Relaxed structures from a DFT study of K on Hf's site in HfZrO4 (P21)

They can include metastable forms and reference structures, such as a clean host or a free molecule. Learned potentials proposed many of the starting structures, and made any amorphous part.

A periodic cell (Hf15KO64Zr16, charge +2, net moment 1 μB), relaxed in HSE06 with forces of up to 0.10 eV/Å left:
96
Lattice="-0.0046 0 10.5321 10.0993 0 5.2652 -0.0023 10.1551 5.266" pbc="T T T"
O 2.18 0.771 2.352
Zr 1.08 2.588 2.533
O 2.838 3.286 3.363
O 0.115 1.292 3.93
O 5.234 1.26 3.879
O 0.215 6.325 3.879
O 0.152 3.82 4.073
O 2.781 0.785 4.492
O 2.928 5.701 4.505
O 7.904 0.747 4.555
Hf 3.856 2.591 5.098
Hf 1.142 5.109 5.38
Hf 1.05 0.075 5.466
O 7.245 3.22 5.985
O 2.225 3.402 6.032
O 2.268 7.289 6.246
O 4.781 1.19 6.431
O 4.898 6.261 6.46
O 9.777 1.392 6.652
O 4.893 3.743 6.694
O 2.279 6.09 7.06
O 7.138 0.68 7.187
O 2.087 0.82 7.181
O 7.226 5.792 7.188
Zr 6.286 2.495 7.665
Zr 1.137 2.622 7.749
Zr 6.242 7.599 7.723
Zr 1.008 7.707 7.906
Zr 8.928 0.041 8.008
Zr 3.977 5.036 8.083
Zr 8.893 5.105 8.078
Zr 3.97 10.125 8.094
O 7.892 3.291 8.6
O 7.849 8.334 8.613
O 2.832 3.381 8.67
O 2.796 8.38 8.681
O 0.075 1.389 9.01
O 5.236 6.344 9.113
O 5.125 1.246 9.236
O 0.163 6.367 9.184
O 5.258 3.847 9.317
O 0.181 3.862 9.334
O 5.22 8.862 9.276
O 3.724 0.908 9.387
O 0.131 8.934 9.386
O 7.76 0.805 9.761
O 2.825 5.828 9.759
O 7.936 5.831 9.839
Hf 3.866 7.567 10.317
Hf 8.856 2.549 10.365
Hf 8.977 7.66 10.387
Hf 3.907 2.744 10.454
K 1.548 0.034 10.572
Hf 1.149 5.096 10.734
Hf 6.28 5.104 10.724
Hf 6.242 10.143 10.665
O 7.293 8.374 11.241
O 2.166 3.245 11.278
O 7.208 3.279 11.263
O 2.388 8.597 11.483
O 9.816 1.301 11.735
O 4.865 6.319 11.714
O 4.765 1.269 11.753
O 9.908 6.338 11.8
O 4.946 8.781 11.807
O 9.915 3.843 11.937
O 4.885 3.808 11.96
O 9.93 8.858 11.998
O 2.191 5.88 12.407
O 7.141 0.675 12.451
O 7.227 5.792 12.462
Zr 3.657 9.809 12.928
Zr 6.245 2.525 13.03
Zr 1.073 7.649 13.033
Zr 6.307 7.617 12.968
Zr 3.831 5.059 13.309
Zr 8.903 5.077 13.345
Zr 8.913 0.016 13.363
O 7.891 3.292 13.893
O 7.953 8.311 13.88
O 2.737 8.357 14.124
O 5.276 6.313 14.361
O 5.247 8.866 14.44
O 0.074 8.826 14.453
O 5.224 3.789 14.596
O 7.91 5.81 15.112
Hf 4.044 7.478 15.519
Hf 8.988 2.491 15.633
Hf 8.858 7.623 15.653
Hf 6.268 5.007 15.954
Hf 6.177 10.123 15.981
O 7.155 8.334 16.482
O 9.898 6.403 17.044
O 4.734 8.836 17.124
O 9.921 3.893 17.214
O 9.896 8.915 17.158

A periodic cell (Hf15KO64Zr16, charge +1), relaxed in HSE06 with forces of up to 0.12 eV/Å left:
96
Lattice="-0.0046 0 10.5321 10.0993 0 5.2652 -0.0023 10.1551 5.266" pbc="T T T"
O 2.271 0.873 2.048
Zr 1.144 2.505 2.474
Zr 3.831 0.046 2.834
O 2.847 3.282 3.377
O 0.158 1.262 3.896
O 5.221 1.264 3.872
O 0.208 6.304 3.87
O 0.155 3.798 4.079
O 7.885 0.75 4.548
O 2.917 5.708 4.513
O 2.839 0.786 4.652
Hf 3.848 2.558 5.117
Hf 1.132 5.086 5.372
Hf 1.115 0.073 5.45
O 7.243 3.224 5.992
O 2.23 3.402 6.055
O 2.277 7.3 6.264
O 4.822 1.209 6.471
O 4.891 6.271 6.468
O 9.745 1.377 6.634
O 4.9 3.75 6.713
O 2.273 6.093 7.058
O 7.141 0.665 7.184
O 7.226 5.796 7.198
O 2.067 0.789 7.271
Zr 6.283 2.479 7.664
Zr 6.205 7.625 7.731
Zr 1.137 2.615 7.756
Zr 0.991 7.704 7.9
Zr 8.928 0.037 8.004
Zr 3.968 5.026 8.093
Zr 8.896 5.073 8.067
O 7.893 3.277 8.6
O 7.82 8.346 8.617
O 2.843 3.363 8.68
O 2.743 8.438 8.695
O 0.041 1.393 9
O 5.228 6.339 9.112
O 5.128 1.234 9.236
O 0.144 6.365 9.178
O 5.25 3.841 9.34
O 0.191 3.861 9.333
O 5.195 8.86 9.277
O 3.741 0.887 9.432
O 0.126 8.929 9.393
O 2.807 5.861 9.739
O 7.777 0.797 9.76
O 7.933 5.822 9.836
Hf 3.866 7.585 10.313
Hf 8.873 2.535 10.357
Hf 8.956 7.641 10.378
K 1.521 -0.001 10.48
Hf 3.917 2.733 10.483
Hf 6.224 10.139 10.646
Hf 1.148 5.106 10.737
Hf 6.281 5.101 10.729
O 7.28 8.363 11.236
O 2.205 3.343 11.275
O 7.233 3.29 11.265
O 2.385 8.577 11.496
O 4.857 1.31 11.749
O 9.862 1.301 11.71
O 4.862 6.328 11.71
O 9.903 6.328 11.789
O 4.938 8.789 11.811
O 9.917 3.838 11.945
O 4.901 3.82 11.977
O 9.916 8.846 11.992
O 7.187 0.691 12.44
O 2.194 5.895 12.411
O 7.226 5.798 12.466
Zr 3.662 9.819 12.947
Zr 6.244 2.52 13.037
Zr 1.07 7.642 13.028
Zr 6.298 7.619 12.968
Zr 8.914 0.006 13.348
Zr 3.823 5.052 13.324
Zr 8.899 5.071 13.346
O 7.895 3.301 13.899
O 7.949 8.302 13.881
O 2.74 8.352 14.125
O 5.266 6.318 14.367
O 0.049 8.795 14.441
O 5.251 8.865 14.441
O 5.229 3.79 14.609
O 7.902 5.808 15.117
Hf 4.041 7.493 15.531
Hf 8.976 2.493 15.632
Hf 8.852 7.628 15.659
Hf 6.261 5.011 15.968
Hf 6.178 10.132 15.997
O 7.147 8.337 16.492
O 9.893 6.395 17.041
O 4.717 8.866 17.127
O 9.935 3.873 17.203
O 9.894 8.906 17.159

A periodic cell (Hf15KO64Zr16, net moment 1 μB), relaxed in HSE06 with forces of up to 0.42 eV/Å left:
96
Lattice="-0.0046 0 10.5321 10.0993 0 5.2652 -0.0023 10.1551 5.266" pbc="T T T"
O 2.275 0.872 2.069
Zr 1.152 2.52 2.483
Zr 3.842 0.037 2.833
O 2.866 3.28 3.373
O 0.17 1.27 3.901
O 5.227 1.272 3.872
O 0.211 6.32 3.889
O 0.163 3.812 4.09
O 7.896 0.747 4.555
O 2.93 5.712 4.56
O 2.867 0.753 4.664
Hf 3.856 2.555 5.115
Hf 1.119 0.068 5.437
Hf 1.169 5.113 5.435
O 7.237 3.237 5.988
O 2.191 3.31 6.01
O 2.164 7.672 6.036
O 4.832 1.217 6.48
O 4.88 6.293 6.476
O 9.761 1.38 6.635
O 4.877 3.768 6.708
O 7.158 0.685 7.192
O 2.163 5.821 7.215
O 7.223 5.783 7.205
O 2.056 0.764 7.282
Zr 6.274 2.505 7.665
Zr 6.218 7.618 7.741
Zr 1.144 2.617 7.75
Zr 1.068 7.638 7.811
Zr 8.952 0.026 8.005
Zr 3.894 5.054 8.078
Zr 8.911 5.081 8.09
O 7.897 3.28 8.605
O 7.839 8.345 8.622
O 2.841 3.332 8.689
O 2.795 8.39 8.67
O 0.039 1.405 8.998
O 5.217 6.346 9.114
O 5.177 1.237 9.244
O 0.154 6.37 9.177
O 5.246 3.839 9.347
O 0.187 3.861 9.346
O 5.223 8.87 9.288
O 3.764 0.905 9.411
O 0.171 8.917 9.361
O 7.803 0.79 9.777
O 2.836 5.846 9.824
O 7.924 5.833 9.839
Hf 3.881 7.593 10.316
Hf 8.888 2.547 10.362
Hf 8.973 7.659 10.384
K 1.526 0.018 10.478
Hf 3.923 2.739 10.483
Hf 1.148 5.108 10.74
Hf 6.272 5.108 10.722
Hf 6.24 10.144 10.662
O 7.282 8.365 11.244
O 2.201 3.332 11.273
O 7.23 3.291 11.259
O 2.383 8.569 11.469
O 4.858 1.308 11.746
O 9.858 1.292 11.707
O 4.863 6.334 11.728
O 9.864 6.324 11.787
O 4.946 8.794 11.818
O 4.898 3.832 11.983
O 9.903 3.833 11.956
O 9.902 8.835 11.997
O 7.189 0.692 12.453
O 7.217 5.79 12.476
O 2.178 5.87 12.451
Zr 3.666 9.823 12.941
Zr 6.246 2.529 13.034
Zr 1.077 7.641 13.03
Zr 6.293 7.614 12.988
Zr 8.926 0.013 13.34
Zr 3.833 5.067 13.345
Zr 8.904 5.079 13.356
O 7.897 3.296 13.903
O 7.942 8.316 13.891
O 2.771 8.342 14.052
O 5.255 6.328 14.381
O 0.065 8.813 14.429
O 5.247 8.865 14.467
O 5.239 3.796 14.609
O 7.899 5.82 15.119
Hf 8.977 2.498 15.643
Hf 3.998 7.527 15.577
Hf 8.887 7.639 15.638
Hf 6.249 5.035 15.971
Hf 6.203 10.124 15.999
O 7.178 8.333 16.501
O 9.894 6.398 17.044
O 9.903 8.909 17.142
O 9.934 3.877 17.215
O 4.762 8.875 17.153

A periodic cell (Hf15KO64Zr16, charge -1), relaxed in HSE06 with forces of up to 0.41 eV/Å left:
96
Lattice="-0.0046 0 10.5321 10.0993 0 5.2652 -0.0023 10.1551 5.266" pbc="T T T"
O 2.316 0.918 2.058
Zr 1.149 2.533 2.477
Zr 3.846 0.014 2.829
O 2.848 3.314 3.385
O 0.172 1.27 3.885
O 5.223 1.266 3.853
O 0.204 6.317 3.884
O 0.147 3.805 4.084
O 2.869 0.746 4.648
O 7.891 0.749 4.562
O 2.894 5.751 4.597
Hf 3.858 2.541 5.102
Hf 1.128 0.055 5.421
Hf 1.173 5.072 5.454
O 2.167 3.242 5.982
O 7.219 3.244 5.99
O 2.266 7.989 6.09
O 4.836 1.22 6.456
O 4.855 6.303 6.49
O 9.758 1.387 6.627
O 4.854 3.77 6.699
O 7.149 0.692 7.207
O 7.214 5.779 7.199
O 2.062 0.755 7.287
O 2.096 5.621 7.283
Zr 6.258 2.518 7.661
Zr 1.146 2.617 7.745
Zr 1.161 7.625 7.697
Zr 6.219 7.605 7.754
Zr 8.961 0.015 7.997
Zr 3.834 5.04 8.079
Zr 8.908 5.086 8.091
O 7.888 3.282 8.601
O 7.835 8.357 8.631
O 2.862 3.251 8.696
O 2.823 8.375 8.701
O 0.01 1.416 8.976
O 5.21 6.335 9.124
O 5.08 1.19 9.209
O 0.165 6.375 9.164
O 0.188 3.858 9.346
O 0.191 8.92 9.328
O 5.23 8.864 9.322
O 5.254 3.808 9.357
O 3.698 0.825 9.527
O 7.798 0.795 9.776
O 7.908 5.838 9.832
O 2.85 5.825 9.856
Hf 3.884 7.592 10.339
Hf 8.881 2.54 10.36
Hf 8.969 7.664 10.378
K 1.47 0.057 10.487
Hf 3.916 2.721 10.495
Hf 1.139 5.118 10.729
Hf 6.259 5.108 10.72
Hf 6.244 10.133 10.672
O 2.187 3.336 11.267
O 7.225 3.296 11.257
O 7.269 8.356 11.251
O 2.373 8.565 11.444
O 4.901 1.316 11.73
O 9.87 1.284 11.69
O 4.867 6.333 11.748
O 9.895 6.324 11.751
O 4.944 8.796 11.857
O 4.88 3.839 11.993
O 9.875 3.816 11.953
O 9.856 8.821 11.986
O 7.213 0.713 12.45
O 7.233 5.796 12.471
O 2.17 5.863 12.458
Zr 6.246 2.533 13.027
Zr 1.082 7.641 13.026
Zr 6.274 7.604 13.02
Zr 3.68 9.849 12.983
Zr 8.925 0.008 13.323
Zr 3.83 5.09 13.368
Zr 8.922 5.091 13.358
O 7.89 3.312 13.909
O 7.926 8.334 13.899
O 2.797 8.312 13.982
O 5.241 6.318 14.394
O 0.066 8.812 14.417
O 5.247 8.855 14.512
O 5.232 3.794 14.612
O 7.894 5.83 15.112
Hf 8.96 2.507 15.637
Hf 3.906 7.571 15.647
Hf 8.916 7.645 15.611
Hf 6.223 5.063 15.968
Hf 6.214 10.104 15.993
O 7.216 8.338 16.516
O 9.889 6.4 17.039
O 9.91 8.909 17.128
O 9.921 3.883 17.21
O 4.838 8.886 17.212

A periodic cell (Hf15KO64Zr16, charge -3), relaxed in HSE06:
96
Lattice="-0.0046 0 10.5321 10.0993 0 5.2652 -0.0023 10.1551 5.266" pbc="T T T"
O 2.301 0.903 2.079
Zr 1.178 2.542 2.45
Zr 3.866 0.032 2.799
O 2.879 3.298 3.371
O 0.243 1.273 3.885
O 5.244 1.293 3.853
O 0.206 6.306 3.869
O 0.179 3.807 4.072
O 2.924 0.714 4.643
O 7.884 0.728 4.568
O 2.901 5.744 4.573
Hf 3.875 2.547 5.095
Hf 1.183 0.013 5.417
Hf 1.189 5.07 5.447
O 2.177 3.231 5.955
O 7.25 3.274 5.956
O 2.207 7.943 6.043
O 4.864 1.289 6.489
O 4.849 6.336 6.471
O 9.734 1.407 6.652
O 4.871 3.811 6.679
O 2.14 0.698 7.214
O 7.183 0.662 7.193
O 7.212 5.786 7.2
O 2.098 5.634 7.269
Zr 1.178 2.54 7.739
Zr 6.26 2.544 7.716
Zr 1.152 7.604 7.7
Zr 6.193 7.635 7.724
Zr 8.959 0.02 8.026
Zr 3.888 0.047 8.09
Zr 3.854 5.079 8.072
Zr 8.926 5.087 8.07
O 2.888 3.285 8.598
O 7.945 3.255 8.595
O 2.844 8.371 8.623
O 7.807 8.351 8.625
O 5.421 1.307 9.124
O 0.156 6.36 9.137
O 5.219 6.37 9.121
O 0.199 3.839 9.342
O 5.249 3.846 9.319
O 0.183 8.905 9.299
O 5.215 8.898 9.319
O 3.123 0.873 9.703
O 7.968 0.706 9.83
O 2.858 5.838 9.833
O 7.907 5.808 9.82
Hf 8.943 2.525 10.362
Hf 3.892 2.56 10.351
Hf 3.856 7.643 10.357
Hf 8.934 7.628 10.358
Hf 6.237 0.024 10.673
Hf 1.166 5.115 10.716
Hf 6.228 5.096 10.708
Hf 6.217 10.143 10.703
O 2.222 3.337 11.241
O 7.255 3.285 11.224
O 2.163 8.34 11.245
O 7.199 8.319 11.218
O 4.913 1.304 11.73
O 9.929 1.27 11.693
O 9.883 6.287 11.731
O 4.85 6.355 11.73
O 4.849 8.879 11.921
O 4.909 3.834 11.972
O 9.907 3.783 11.956
O 9.779 8.758 12.003
O 7.227 0.74 12.435
O 2.164 5.819 12.474
O 7.22 5.804 12.46
Zr 6.242 2.553 12.999
Zr 6.22 7.64 12.985
Zr 1.137 7.664 13.004
Zr 3.849 5.077 13.33
Zr 8.917 5.077 13.337
O 7.899 3.307 13.879
O 7.879 8.326 13.897
O 2.851 8.356 13.9
O 10.093 1.391 14.227
O 5.231 6.351 14.373
O 0.029 8.77 14.394
O 5.243 3.818 14.597
O 5.239 8.911 14.562
O 7.902 5.818 15.102
Hf 8.949 2.506 15.632
Hf 3.862 7.595 15.607
Hf 8.908 7.652 15.604
K 1.23 10.131 15.895
Hf 6.229 5.074 15.966
O 7.213 8.347 16.505
O 9.888 6.394 17.023
O 9.878 8.915 17.129
O 9.941 3.886 17.199
O 4.833 8.907 17.181
Zr 8.911 10.147 18.573

A periodic cell (Hf15KO64Zr16, charge -2, net moment 1 μB), relaxed in HSE06:
96
Lattice="-0.0046 0 10.5321 10.0993 0 5.2652 -0.0023 10.1551 5.266" pbc="T T T"
O 2.294 0.896 2.083
Zr 1.163 2.536 2.461
Zr 3.86 0.027 2.806
O 2.872 3.298 3.364
O 5.239 1.284 3.849
O 0.21 1.274 3.887
O 0.208 6.315 3.871
O 0.169 3.81 4.07
O 7.892 0.74 4.569
O 2.9 5.745 4.574
O 2.906 0.718 4.653
Hf 3.869 2.548 5.085
Hf 1.167 0.015 5.417
Hf 1.181 5.079 5.444
O 2.175 3.232 5.961
O 7.235 3.261 5.972
O 2.209 7.943 6.03
O 4.858 1.263 6.459
O 4.846 6.327 6.47
O 9.733 1.402 6.642
O 4.867 3.793 6.683
O 7.151 0.67 7.21
O 7.212 5.791 7.195
O 2.133 0.694 7.281
O 2.094 5.62 7.275
Zr 6.261 2.534 7.7
Zr 1.164 2.577 7.734
Zr 1.153 7.616 7.69
Zr 6.199 7.627 7.729
Zr 8.957 0.021 8.014
Zr 3.847 5.06 8.063
Zr 8.923 5.095 8.071
O 2.896 3.23 8.636
O 7.923 3.27 8.595
O 2.843 8.361 8.625
O 7.81 8.363 8.626
O 0.006 1.407 8.967
O 5.233 1.266 9.12
O 0.164 6.373 9.146
O 5.213 6.355 9.111
O 5.261 3.837 9.331
O 0.203 3.852 9.332
O 0.18 8.92 9.303
O 5.212 8.886 9.322
O 3.338 0.751 9.806
O 7.888 0.753 9.803
O 2.865 5.805 9.838
O 7.911 5.828 9.817
Hf 3.851 7.616 10.341
Hf 8.921 2.534 10.36
Hf 3.922 2.659 10.424
Hf 8.949 7.649 10.356
K 1.295 0.012 10.582
Hf 6.212 0.003 10.69
Hf 1.151 5.121 10.718
Hf 6.248 5.115 10.707
Hf 6.233 10.138 10.676
O 2.201 3.314 11.236
O 7.242 3.297 11.233
O 7.218 8.332 11.226
O 2.185 8.364 11.258
O 4.925 1.332 11.741
O 9.927 1.28 11.692
O 9.883 6.307 11.737
O 4.858 6.355 11.73
O 9.894 3.801 11.946
O 4.866 8.857 11.902
O 4.891 3.845 11.963
O 9.808 8.793 11.986
O 7.228 0.736 12.437
O 2.163 5.819 12.465
O 7.223 5.8 12.462
Zr 6.249 2.552 13.008
Zr 6.244 7.624 12.994
Zr 1.128 7.663 13.002
Zr 3.884 10.109 13.216
Zr 8.92 0.003 13.309
Zr 3.843 5.088 13.342
Zr 8.923 5.089 13.344
O 7.904 3.311 13.889
O 2.858 8.345 13.888
O 7.904 8.325 13.889
O 5.235 6.343 14.377
O 0.046 8.79 14.393
O 5.261 8.889 14.533
O 5.242 3.813 14.593
O 7.901 5.822 15.103
Hf 8.954 2.516 15.63
Hf 3.874 7.594 15.607
Hf 8.909 7.653 15.607
Hf 6.226 5.073 15.966
O 7.208 8.354 16.501
O 9.886 6.399 17.028
O 9.879 8.919 17.127
O 9.934 3.886 17.195
O 4.829 8.907 17.185

A periodic cell (Hf15KO64Zr16, charge +3), relaxed in HSE06:
96
Lattice="-0.0046 0 10.5321 10.0993 0 5.2652 -0.0023 10.1551 5.266" pbc="T T T"
Zr 1.065 2.668 2.556
O 2.276 0.837 2.829
O 2.836 3.312 3.408
O 5.15 1.288 3.885
O 0.228 6.611 3.903
O 0.121 1.328 3.976
O 0.188 3.936 4.06
O 2.63 0.781 4.229
O 7.825 0.723 4.494
Hf 3.877 2.635 5.114
Hf 1.172 5.125 5.418
Hf 0.971 0.005 5.483
Hf 6.196 0.02 5.451
O 7.267 3.23 5.988
O 2.253 3.4 6.079
O 2.238 7.28 6.214
O 4.83 1.283 6.451
O 4.951 6.302 6.452
O 9.877 1.346 6.69
O 4.911 3.793 6.705
O 2.256 0.807 6.83
O 2.313 6.098 7.038
O 7.216 0.712 7.167
O 7.279 5.819 7.169
Zr 6.303 7.593 7.694
Zr 1.376 2.447 7.799
Zr 6.301 2.536 7.753
Zr 1.025 7.62 7.942
Zr 3.853 0.044 7.994
Zr 4.111 10.046 8.011
Zr 8.923 0.025 8.056
Zr 4.027 5.14 8.089
Zr 8.959 5.193 8.074
O 7.94 3.332 8.629
O 8.018 8.25 8.621
O 2.864 8.401 8.553
O 2.717 3.701 8.675
O 0.106 0.93 9.098
O 5.238 1.272 9.094
O 0.172 6.19 9.121
O 5.308 6.372 9.126
O 2.726 1.279 9.199
O 5.237 3.847 9.296
O 5.308 8.881 9.253
O 0.156 3.544 9.367
O 0.111 8.854 9.367
O 7.862 0.775 9.827
O 2.83 5.95 9.764
O 7.971 5.814 9.875
Hf 3.837 2.612 10.26
Hf 3.871 7.63 10.328
Hf 8.912 2.588 10.396
Hf 8.905 7.609 10.492
Hf 6.155 0.021 10.593
Hf 1.198 4.967 10.634
Hf 6.264 5.077 10.729
O 2.225 8.434 11.239
O 7.214 8.365 11.229
O 2.202 3.223 11.327
O 7.228 3.261 11.281
O 4.565 1.177 11.607
O 4.871 6.344 11.702
O 9.776 1.251 11.812
O 9.905 6.282 11.803
O 4.886 3.78 11.936
O 9.985 3.772 11.95
O 4.836 8.886 11.881
O 9.904 8.777 12.027
O 2.193 5.821 12.376
O 6.903 0.659 12.458
O 7.24 5.791 12.454
Zr 1.266 7.593 12.868
Zr 6.24 7.629 12.948
Zr 6.197 2.557 13.028
Zr 8.89 4.945 13.304
Zr 3.854 5.025 13.272
O 7.864 3.209 13.887
O 7.887 8.316 13.893
O 2.755 8.444 14.075
O 5.263 6.325 14.34
O 5.218 8.891 14.481
O 0.142 9.635 14.492
O 5.227 3.81 14.597
O 2.918 5.715 15.004
O 7.91 5.77 15.085
Hf 4.013 7.462 15.483
Hf 8.842 7.546 15.636
Hf 8.909 2.372 15.719
Hf 6.283 5 15.958
K 1.736 10.07 16.24
O 7.26 8.42 16.534
O 9.959 6.351 16.979
O 4.807 8.792 17.078
O 9.913 3.892 17.229
O 9.898 8.851 17.201
Zr 8.688 10.115 18.449

A periodic cell (Hf15KO64Zr16, charge +3, net moment 2 μB), relaxed in DD-RSH-CAM with forces of up to 0.11 eV/Å left:
96
Lattice="-0.0046 0 10.5321 10.0993 0 5.2652 -0.0023 10.1551 5.266" pbc="T T T"
O 2.208 0.8 2.35
Zr 1.076 2.607 2.523
O 2.798 3.35 3.385
O 5.189 1.256 3.839
O 0.063 6.503 3.807
O 0.131 1.341 3.944
O 0.139 3.906 4.021
O 2.783 0.746 4.489
Hf 3.825 2.525 5.081
Hf 1.207 5.073 5.414
Hf 1.082 0.037 5.467
O 2.16 3.289 5.968
O 7.253 3.293 5.951
O 2.34 8.137 6.176
O 4.802 1.192 6.418
O 4.901 6.306 6.436
O 4.866 3.767 6.65
O 9.757 1.391 6.662
O 7.296 5.861 7.038
O 2.1 0.83 7.159
O 7.164 0.758 7.157
O 2.192 5.674 7.195
Zr 6.266 2.539 7.626
Zr 1.111 2.578 7.71
Zr 6.324 7.584 7.716
Zr 1.388 7.487 7.784
Zr 8.92 5.077 7.936
Zr 3.892 5.024 8.033
Zr 8.851 0.18 8.148
Zr 3.987 10.078 8.091
O 7.926 3.237 8.525
O 2.778 3.324 8.689
O 2.921 8.345 8.735
O 8.017 8.313 8.701
O 0 1.279 8.942
O 0.172 6.293 9.09
O 5.252 6.325 9.086
O 5.215 1.219 9.2
O 3.823 0.92 9.296
O 0.124 3.776 9.294
O 5.217 3.798 9.289
O 5.309 8.858 9.301
O 0.163 8.896 9.417
O 7.781 5.607 9.63
O 7.768 0.861 9.783
O 2.854 5.847 9.779
Hf 3.964 7.553 10.333
Hf 8.864 2.616 10.355
Hf 3.89 2.69 10.423
K 1.667 0.218 10.485
Hf 8.59 7.187 10.483
Hf 1.172 5.018 10.6
Hf 6.156 5.011 10.693
Hf 6.246 10.152 10.682
O 9.752 9.017 10.907
O 2.153 3.163 11.251
O 7.187 3.303 11.27
O 7.277 8.436 11.296
O 2.456 8.566 11.432
O 4.74 1.217 11.711
O 9.783 1.272 11.679
O 10.002 6.37 11.721
O 4.9 6.281 11.751
O 9.876 3.83 11.903
O 4.976 8.761 11.865
O 4.85 3.787 11.951
O 7.45 6.012 12.15
O 10.054 8.949 12.148
O 2.209 5.783 12.341
O 7.13 0.759 12.417
Zr 1.234 7.448 12.931
Zr 3.633 9.802 12.895
Zr 6.214 2.533 13.036
Zr 6.297 7.613 13.037
Zr 8.776 0.042 13.24
Zr 3.853 5.046 13.347
Zr 8.926 5.07 13.311
O 7.815 3.392 13.875
O 7.915 8.46 13.887
O 2.63 8.439 14.043
O 5.225 6.292 14.337
O 5.196 8.827 14.527
O 5.174 3.782 14.581
O 7.805 5.947 14.912
O 7.807 0.81 14.998
O 2.801 5.873 15
Hf 8.941 2.433 15.62
Hf 3.881 7.568 15.635
Hf 8.906 7.595 15.568
Hf 6.224 5.051 15.894
Hf 6.177 10.093 15.96
O 7.379 8.466 16.584
O 9.966 6.365 16.901
O 9.949 3.877 17.161
O 4.957 8.831 17.218
O 10.087 8.916 17.434

A periodic cell (Hf15KO64Zr16, charge +2, net moment 1 μB), relaxed in DD-RSH-CAM with forces of up to 0.16 eV/Å left:
96
Lattice="-0.0046 0 10.5321 10.0993 0 5.2652 -0.0023 10.1551 5.266" pbc="T T T"
O 2.199 0.797 2.323
Zr 1.066 2.596 2.544
O 2.81 3.31 3.384
O 0.106 1.279 3.912
O 5.234 1.252 3.869
O 0.203 6.307 3.862
O 0.134 3.805 4.09
O 2.775 0.799 4.47
O 7.895 0.761 4.536
O 2.903 5.731 4.487
Hf 3.846 2.571 5.105
Hf 1.142 5.098 5.376
Hf 1.073 0.067 5.452
O 7.263 3.236 6.003
O 2.243 3.424 6.051
O 2.291 7.301 6.272
O 4.804 1.184 6.423
O 4.912 6.25 6.44
O 9.784 1.396 6.646
O 4.907 3.732 6.713
O 2.287 6.093 7.049
O 7.16 0.697 7.169
O 2.108 0.834 7.166
O 7.246 5.814 7.17
Zr 6.297 2.487 7.668
Zr 6.245 7.589 7.723
Zr 1.143 2.613 7.75
Zr 1.014 7.692 7.914
Zr 8.928 0.033 8.002
Zr 3.968 5.021 8.08
Zr 8.885 5.096 8.075
Zr 3.976 10.112 8.112
O 7.873 3.311 8.614
O 7.822 8.364 8.626
O 2.817 3.388 8.687
O 2.783 8.4 8.691
O 0.061 1.383 8.992
O 5.214 6.341 9.089
O 5.128 1.239 9.231
O 0.142 6.354 9.164
O 5.236 3.849 9.339
O 0.164 3.852 9.35
O 5.208 8.858 9.293
O 3.732 0.917 9.376
O 0.13 8.918 9.389
O 7.744 0.82 9.749
O 2.804 5.848 9.744
O 7.915 5.855 9.82
Hf 3.863 7.558 10.325
Hf 8.847 2.527 10.37
Hf 8.967 7.647 10.388
Hf 3.909 2.735 10.468
K 1.521 0.022 10.565
Hf 1.15 5.088 10.729
Hf 6.283 5.097 10.722
Hf 6.251 10.133 10.666
O 2.18 3.264 11.299
O 7.224 3.298 11.279
O 7.307 8.388 11.259
O 2.401 8.607 11.486
O 4.775 1.257 11.75
O 9.838 1.291 11.716
O 4.878 6.31 11.694
O 9.922 6.328 11.78
O 4.956 8.776 11.826
O 4.891 3.796 11.977
O 9.929 3.834 11.957
O 9.933 8.845 12.018
O 7.165 0.706 12.434
O 7.247 5.815 12.445
O 2.205 5.895 12.393
Zr 3.66 9.808 12.929
Zr 6.249 2.516 13.034
Zr 1.078 7.637 13.035
Zr 6.309 7.61 12.978
Zr 3.817 5.05 13.312
Zr 8.899 5.065 13.339
Zr 8.91 0.001 13.35
O 7.867 3.317 13.909
O 7.932 8.339 13.895
O 2.735 8.37 14.115
O 5.251 6.307 14.34
O 0.058 8.806 14.452
O 5.243 8.854 14.461
O 5.202 3.779 14.615
O 7.886 5.831 15.092
Hf 4.037 7.467 15.516
Hf 8.981 2.478 15.63
Hf 8.856 7.617 15.652
Hf 6.27 4.994 15.948
Hf 6.178 10.117 15.98
O 7.178 8.354 16.503
O 9.911 6.401 17.027
O 4.757 8.828 17.145
O 9.936 3.898 17.236
O 9.921 8.913 17.165
